crystal; space group; system; functional; result
hexagonal HfNi₅; #191; -; r²SCAN; "highest magnetic moment on any atom 0.44 Bohr magnetons; J_s 0.25 T; abs(P(E_F)) 52 %; min(E_non-FM) − E_FM 17 meV per magnetic atom"
rhombohedral NaGdSe₂; #166; -; r²SCAN+rVV10; total magnetic moment per atom 0.00 Bohr magnetons per atom
rhombohedral lithium hexafluoroarsenate; #148; -; r²SCAN+rVV10; atomic volume 11.0 Å3/atom
hexagonal Au₇P₁₀I; #189; -; r²SCAN; calculated smallest valence-to-conduction band separation at the same k-point 0.84 eV
monoclinic LiCo₂FeS₄; #5; u: 7.0, double counting: fixed, kelvin: 600; PBEsol+DMFT at 600 K with U = 7 eV and a fixed double counting, paramagnetic; "largest screened local moment along one axis from paramagnetic DMFT 2.8 Bohr magnetons; largest unscreened (instantaneous) local moment along one axis within DMFT 3.02 Bohr magnetons"
rhombohedral Fe₃VO₆; #155; -; r²SCAN+U; heat of formation -1.90 eV atom⁻¹
orthorhombic HfZr₂Rh₃Bi₃; #44; -; r²SCAN+D4; "mass density 11.05 g/cm³; energy relative to competing phases -1 meV atom⁻¹"
tetragonal rubidium silver bismuth chloride; #87; -; HSE06; calculated smallest valence-to-conduction band separation at the same k-point 3.96 eV